Computed values

quartz (O2Si) (P3221), N interstitial defect (N_i), charge -2, spin 1/2, about C1 symmetry, nucleus: O with 2 Si at 1.60 Å, 2.87 Å from the atom with the most spin by HSE06 hybrid DFT (remark: this charge is never the stable one) -> isotropic ¹⁷O HFCC -3.53 MHz, ¹⁷O anisotropic hfi parameter (A∥ − a)/2 -1.29 MHz, ¹⁷O CQ -5.73 MHz, ηQ 0.22, spin-up minus spin-down electron count in the atom's Voronoi cell 0.008 electrons, l = 1 component of the spin population in the atom's PAW sphere 0.004 electrons
monoclinic HfO2 (P21/c), vacancy of Hf, charge +1, spin 1/2, about C1 symmetry, nucleus: O with 3 Hf at 2.04 to 2.10 Å, 2.82 Å from the atom with the most spin by r²SCAN on HSE06 geometries (remark: a lower, rearranged state exists; the state is in doubt; in a test radical the isotropic part was over 25% off the all-electron value) -> isotropic ¹⁷O HFCC -5.24 MHz, ¹⁷O anisotropic hfi parameter (A∥ − a)/2 -3.25 MHz